Calculated properties

- InGa₇Se₄S₄ [#8]: PET-OMAD-S+D3(BJ) (machine-learned potential) incompressibility 39 GPa
- Pb₂STe [#25], +3% equibiaxial strain in (100), other strain components zero: PBEsol calculated band gap Eg 0.41 eV
- Mo₂CuCo [#156]: MACE-MPA-0 (machine-learned potential) (remark: without LO-TO splitting) highest optical phonon frequency at Γ 195 1/cm
- K₂O₆BrCl [#160], +2.4% [11̄00] uniaxial strain: PBEsol electron band mass 0.98 m0
- MoCrC₂Se₂ [#10]: SevenNet-0 (machine-learned potential) ΔEf 0.65 eV atom⁻¹
- Sr₂HfRuO₆ [#87]: PBE net magnetic moment μ 0.20 μB/atom
- PbTe, sheet: LAK ionisation energy 4.81 eV
- Zn₂TeS [#115]: r2SCAN calculated band gap Eg 1.42 eV; vs lab value: ZnS0.5Te0.5 (alloy): band gap 2.36 eV
- ZnSe [P4/nmm]: GW (G₀W₀@LDA) calculated min. direct gap 2.493 eV; vs lab value: ZnSe (zincblende, F-43m): band gap 2.82 eV (0 K)
- CaCdS2O8 [Amm2], +1.2% uniaxial strain along [100]: PBEsol longest O bond length in the first coordination shell 1.494 Å, average lateral strain -0.239 %
- Li4Cl3Br [C2/m]: PBEsol cell length a 12.07 Å, cell length b 3.644 Å, c lattice constant 6.319 Å, mass density 2.597 g/cm3, average nearest-neighbor distance 2.526 Å, angle between the a and c axes of the conventional cell 100.0 °
- MgZnO₂ [#156]: PBEsol incompressibility 131 GPa
- LiPd₂Sb [#225]: PBE incompressibility 106 GPa
- LuBiAl2O6 [Fm-3m], at 6 GPa: r2SCAN cell volume per atom 9.9 Å^3/atom
- Mg₃ZnSe₄ [#123]: revPBE calculated band gap Eg 0.45 eV
- layered perovskite KLaTiO₄, -1.6% equibiaxial strain in (001): PBEsol (remark: doubtful) harmonic average of the effective mass of holes over crystal directions 3.821 m0
- HfSnO₄ [#14], +1% [001] uniaxial strain: PBEsol cell length a 5.794 Å, cell length b 4.759 Å, c lattice constant 5.819 Å, mass density 8.100 g/cm3, average nearest-neighbor distance 2.068 Å, shortest Hf–neighbor distance in the first coordination shell 2.077 Å
- LiPd₃ [#221], constrained to the LiAu₃ lattice: WC mean density of states in a window of roughly ±0.2 eV centred on EF 1.043 states/eV per atom, ⟨vF⟩ 2.998 10⁵ m/s
- SnSi₅C₆ [#157]: PBE polycrystalline transverse sound velocity 6.309 km s⁻¹, θD from elastic constants 921.2 K
- Ga₃AlB₂N₆ [#8], P = 2.5 GPa: rev-vdW-DF2 cell volume per atom 11.5 Å^3/atom
- KCrO₂ (potassium chromite) [#12], +2% equibiaxial strain in (100): PBE net magnetic moment μ 0.00 μB/atom
- SiO₂ (silicon dioxide) [#182]: Tersoff (force field) frequency of the lowest Γ-point optical mode (negative values denote imaginary frequencies) -186.8 1/cm
- HfMo₂N₃ [#164]: r2SCAN (remark: doubtful: it includes the strain energy of another functional's geometry) ΔE vs. P6̄m2 order -13.33 meV atom⁻¹
- Ge₂CO₂ [#119], -1% equibiaxial strain in (001): HSE06@PBE calculated min. direct gap 2.801 eV
- Cr₂WMoN₄ [#156]: PW91 (remark: doubtful: it includes the strain energy of another functional's geometry) ΔEf -0.43 eV atom⁻¹
- W₃Mo₂ [#69]: r2SCAN mean density of states in a window of roughly ±0.2 eV centred on EF 0.483 states/eV per atom
- SnSi₃O₈ [#12], +0.5% equibiaxial strain in (100): SevenNet-0 (machine-learned potential) cell volume per atom 9.1 Å^3/atom
- La₂Ir₂Ga₃Sb₃ [#8], +2% equibiaxial strain in (001), other strain components zero: PBE calculated band gap Eg 0.00 eV
- PtGe₃Se₃Te [#123]: MACE-MPA-0 (machine-learned potential) incompressibility 72 GPa
- Fe4RhCo3 [P4/mmm], -3.6% biaxial strain in the (001) plane: MACE-MPA-0 (machine-learned potential) cell volume per atom 12.0 Å^3/atom
- Hf3Ti4N7 [R-3m], at 4 GPa: AM05 calculated band gap Eg 0.00 eV
- PbSi₄Ge₅ [#8]: PBEsol mass density 4.940 g/cm3, average nearest-neighbor distance 2.419 Å, cell length a 20.91 Å, cell length b 4.004 Å, c lattice constant 5.695 Å, angle between the a and c axes of the conventional cell 105.7 °